r2SCAN meta-GGA predicts that triclinic BiSb7O14 (P1) has an electron effective mass of 0.86 m₀.
r2SCAN meta-GGA gives a neutral native Sc interstitial (Sc_i) in trigonal IrScBaO6 (P312) (27-atom simulation cell, with respect to the elemental phases) (remark: doubtful) a formation energy of -9.4 eV.
GAM gives a Cr dopant on a Ta site (Cr_Ta) in theta-tantalum(III) nitride (substituted fraction x = 1/18) a density of electronic states g(E) within roughly 0.4 eV on either side of the Fermi level of 0.203 states/eV per atom.
HSE06 hybrid DFT gives the (010) surface plane of monoclinic Pb5SSe3Te (Cm) (4.3 Å thick) a calculated Eg (direct) of 2.055 eV.
r2SCAN meta-GGA gives the (100) surface plane of tetragonal PdRhAs (P4/nmm) (9.6 Å thick) an E_surf of 1.4 J/m^2.
AM05 predicts that monoclinic Zn2Pt3La2 (P2_1/m) has a density of electronic states g(E) within roughly 0.4 eV on either side of the Fermi level of 0.514 states/eV per atom.
PBE0-1/3 gives a neutral S-on-Ge antisite defect (S_Ge) in tetragonal MgLi2GeS4 (I-4) (periodic cell with 32 atoms) a calculated largest spacing between adjacent energy levels near the Fermi level of 2.485 eV and a calculated HOMO-LUMO gap of 2.485 eV.
r2SCAN+SOC predicts that the (110) surface plane of tetragonal RhWV2 (P4/mmm) (4.3 Å thick) has a density of electronic states g(E) within roughly 0.2 eV on either side of the Fermi level of 0.895 states/eV per atom.